Calculated properties

Within PBEsol+SOC, a thin film exposing the (010) face of Zr₂O (ca. 8 Å thick, outermost zirconium exchanged for hafnium) is found to have a density of states N(E) averaged over approximately EF ± 0.2 eV of 1.007 states/eV per atom. Li₃NaH₄Se₄ in P2, monoclinic was studied in DFT-r2SCAN, where its ΔEf equals -0.72 eV per atom. Within PET-OMat-S (machine-learned potential), Ni₁₃Ti₃ in P6̄m2, hexagonal is found to have a ΔEf of -0.34 eV per atom. RhW in Pmma, orthorhombic was studied in DFT (LDA), where its density of states N(E) averaged over approximately EF ± 0.2 eV equals 0.717 states/eV per atom and its avg. Fermi velocity vF equals 5.294 10⁵ m/s. the (1 1 0) RuTi₅ surface in P4/mmm, tetragonal (film thickness 4.3 Å) was studied in DFT-PBEsol, where its vacuum work function equals 4.19 eV. Within HLE16, the (0 1 0) Hg₂CdS₃ surface in Cc, monoclinic (film thickness 12.4 Å) is found to have an E_vac − E_CBM of 5.56 eV. The (10-10) surface of U2Co3Si in P63/mmc (8.7 Å film) was studied in DFT-PBEsol, where its vacuum work function equals 3.54 eV. Within DFT-PBEsol, the (0 0 1) Ga₂Au₈Mg surface in C2/m, monoclinic (film thickness 12.4 Å) is found to have a mean nearest-neighbour distance of 2.700 angstrom, a separation of the film's two opposite outermost atomic planes of 11.30 angstrom and a min. internuclear distance of 2.617 angstrom. Within HSE12s, cadmium at the gold position in AuIr₂Sc₄ in R3̄m, rhombohedral (1 of 4 replaced) is found to have a density of states N(E) averaged over approximately EF ± 0.4 eV of 0.477 states/eV per atom. Hf substituting for Zr in Sc2ZrS3 in P63/mmc (1 in 6) was studied in DFT-HSE06 (remark: doubtful: the cells may differ in a second way, such as a distortion that only some of them made, so their differences needn't come from the stated change), where its substitution energy E_sub equals 0.42 eV. Within SG4, the (0 1 0) ZnHgMgS₃ surface in Imm2, orthorhombic (film thickness 6.0 Å) is found to have a valence band maximum below the vacuum level of 5.50 eV. Within r2SCAN+D3(BJ), a two-dimensional crystal of Sn₃S₂Se₄ in C2/m, monoclinic (number of layers: 1) is found to have a valence band maximum below the vacuum level of 6.40 eV. Ni4In6BiSb in Amm2 was studied in DFT-r2SCAN, where its mean Sb–neighbor distance (15 nearest neighbors) equals 3.170 angstrom. The neutral nitrogen interstitial in La₈SiGe₅ in I4̄, tetragonal (28-atom supercell, elemental reference states) was studied in DFT-PBEsol, where its E_form equals -1.27 eV. A thin film exposing the (0001) face of Nb₂Ta₂Hf (approximately 10 Å thick, indexed in the ordered unit cell, with Mo on the outermost Ta sites) was studied in rev-vdW-DF2, where its density of states N(E) averaged over approximately EF ± 0.2 eV equals 1.186 states/eV per atom. Within DFT-HSE06, ScAsTe in Pnma, orthorhombic is found to have a calculated smallest direct gap of 0.595 eV. Within DFT-r2SCAN, a neutral aluminum vacancy (next to 3 As and 1 P) in Al₃In₂PAs₄ in R3m, rhombohedral (40-atom supercell, elemental reference states) is found to have an E_form of 4.28 eV. A neutral copper-on-titanium antisite (next to 4 Cu and 8 Ti) in CuTi₃ in P4/mmm, tetragonal (32-atom host supercell, Cu-rich regime) was studied in PET-OMAD-S (machine-learned potential), where its E_form equals 0.08 eV. Chlorine at the sulfur position (next to 3 Cd) in Cd₃PbS₄ in Cm, monoclinic (1 of 16 replaced) was studied in DFT-r2SCAN, where its a-axis length equals 15.05 angstrom, its cell parameter along the b axis equals 4.250 angstrom, its lattice parameter c equals 6.957 angstrom, its mean distance between the dopant and its 3 nearest neighbours equals 2.701 angstrom and its volume change per atom equals 1.635 %. Ba2CaCdTi2Se8 in Pm was studied in DFT-PBEsol, where its ΔEf equals -1.34 eV per atom. A neutral selenium-on-platinum antisite (site 1 of 3) in Pt₅Se₈Te₂ in P3̄m1, trigonal (45-atom supercell, elemental reference states) was studied in r2SCAN+D3(BJ), where its E_form equals 1.71 eV. Within DFT-r2SCAN, the (10-10) surface of delta-Pd2Al3 in P-3m1 (14.6 Å film) is found to have a surface energy γ of 1.94 J/m^2. The neutral cadmium self-interstitial in Sn₂CdS₃ in Imm2, orthorhombic (30 atoms/cell) was studied in DFT-HSE06, where its calculated largest energy gap near the Fermi level equals 0.632 eV and its calculated gap between the highest occupied and lowest unoccupied levels equals 0.632 eV. A thin film exposing the (112̄0) face of In₂AgNi₂ (thickness ≈ 9 Å) was studied in DFT-r2SCAN, where its vacuum work function equals 4.41 eV. Within rev-vdW-DF2, a neutral V vacancy in VNbCSn in P-6m2 (32-atom cell, from the pure elements) (remark: doubtful: it includes the strain energy of another functional's geometry) is found to have an E_form of 2.45 eV. Germanium at the tin position in SnPt₂Ca₂ in C2/m, monoclinic (1 of 6 replaced) was studied in DFT-r2SCAN, where its a-axis length equals 9.910 angstrom, its cell parameter along the b axis equals 5.717 angstrom, its lattice parameter c equals 4.400 angstrom, its mean distance between the dopant and its 4 nearest neighbours equals 2.545 angstrom and its volume change per atom equals -1.105 %. A two-dimensional crystal of TaHf₂S₅Te in Cm, monoclinic (2 ML) was studied in HSE06+D3(BJ), where its density of states N(E) averaged over approximately EF ± 0.2 eV equals 0.271 states/eV per atom. Within DFT-PBEsol, As substituting for N in La4NS3Cl3 in P63mc (1 in 4) is found to have a substitution energy E_sub of 3.89 eV. Within DFT-PBEsol, Zn substituting for Co (site 1 of 4) in Fe3Co7 in P-6m2 (4.76% Zn) is found to have an a-axis length of 2.456 angstrom, a lattice parameter c of 20.20 angstrom, a mean distance between the dopant and its 12 nearest neighbours of 2.488 angstrom and a volume change per atom of 3.410 %. A neutral arsenic-on-gallium antisite (next to 2 As and 2 Sb) in Al₂Ga₂AsSb₃ in Pmm2, orthorhombic (32-atom supercell, elemental reference states) was studied in DFT-PBEsol, where its E_form equals 1.31 eV. Within PET-OMat-S (machine-learned potential), Ti2Mn3Si in P63/mmc is found to have a volume of 12.7 Å^3/atom. LuCuO3 in R-3c was studied in BEEF-vdW, where its density of states N(E) averaged over approximately EF ± 0.4 eV equals 0.313 states/eV per atom.